Simulation summary

Calculations on Mg6Te5Se (C2/m) with LAK yield a formation energy referenced to the Fm-3m phases of MgSe and MgTe of 16.82 meV/atom.